Computed values

With r2SCAN+rVV10, we obtain for the etch step *GaCl + Cl2(g) → *GaCl-Cl + Cl (on 1 N), where Cl is shared with Ga (Cl2 splitting its Cl-Cl bond; once the site has reacted with 1 Cl2) on bare GaN(10-10) (0.99 nm² cell) (remark: the saddle covers only a later part of the step) an interatomic Ga-Cl distance in the activated complex (bond made by the reaction) of 2.50 angstrom, a Cl···Cl separation in the transition state, a bond that is broken of 3.47 angstrom and a lower bound on the magnitude of the transition-state imaginary frequency of 51 cm-1.